DFT results

* Si(110), with one H on each top Si atom, after adsorbing 1.6 HCl per nm², 1.25 nm² cell: r2SCAN+rVV10 (remark: a rebuilt layer, which a real surface needn't reach) back bonds broken per computational cell 3
* amorphous indium gallium zinc oxide with an atomic ratio of In:Ga:Zn = 1:4:1, Ga atom (bonded to 4 O; 3.33 Å from the defect) at an O vacancy holding two H (charge +2; as one H on metal and a hydroxyl; the missing O was bonded to 1 In and 2 Ga; nearest metals Ga at 1.6 Å, Ga at 2.0 Å, In at 2.6 Å, Ga at 3.2 Å and Ga at 3.3 Å): HSE06 on r2SCAN geometries (remark: such values missed their lab check; a learned potential made the glass) gallium-71 quadrupolar coupling C_Q 16.9 MHz
* clean Ru(0001) surface, C atom (bonded to O and Co, and to 3 Ru of the surface; one of 2 alike) of intact adsorbed CoCp(CO)2, at a coverage of 0.99/nm²: RPBE ΔSCF on r2SCAN+rVV10 geometries (remark: not checked against measurements; at best metastable, as a reacted form is lower) XPS chemical shift of C 1s from C bonded to O and Co in gas-phase cyclopentadienylcobalt dicarbonyl, with the work function of the surface before adsorption added -2.39 eV
* reaction Mo(N(CH3)2)* + H* → Mo* + HN(CH3)2* on Mo(110): r2SCAN+rVV10//rev-vdW-DF2 (remark: this method puts whole depositions too far uphill) energy change of the surface reaction, each species adsorbed on its own 0.67 eV
* SiClF* dissociation to SiCl* and F* on C54-phase TiSi₂(131) with mixed Si/Ti termination (indexed with a < b < c): rev-vdW-DF2 (remark: this method missed its lab check) E_TS − E_IS, with the adsorbed reactant as initial state 0.17 eV
* Cl/ScSi(010) (adatom layer, Sc/Si-terminated surface, c < a < b), supercell area of 1.16 nm²: optB88-vdW//rev-vdW-DF2 (remark: not checked against measurements; the surface itself rearranges; the program warned about an electronic state) average formation energy per adsorbed species at 8.6 per square nanometre, relative to Cl₂ in the gas phase -2.88 eV, average formation energy per adsorbed species at 10.3 per square nanometre, relative to Cl₂ in the gas phase -2.65 eV
* ZnO (space group P63mc), inversion domain boundary of the type IDB* on (11-20), repeated every 29 Å: r2SCAN meta-GGA (remark: not checked against measurements; a shift away from the gap comes only from the repetition) theoretical narrowing of the energy gap E_g 0.005 eV, ΔE_v relative to the perfect crystal 0.019 eV, conduction band offset relative to the perfect crystal (positive upward) 0.014 eV
* loss of one H atom from adsorbed SiHCH3 to the Co(0001) surface, leaving SiCH3* and H*: harmonic transition-state theory on optB88-vdW//rev-vdW-DF2 (remark: the same calculation in rev-vdW-DF2 missed its lab check on barriers) log10 of the rate constant of the forward reaction in s⁻¹ at 200 °C 12.8, log10 of the rate constant of the forward reaction in s⁻¹ at 300 °C 12.8, log10 of the rate constant of the forward reaction in s⁻¹ at 400 °C 12.8, log10 of the backward rate constant in site⁻¹ s⁻¹ at 300 °C and unit coverages 11.1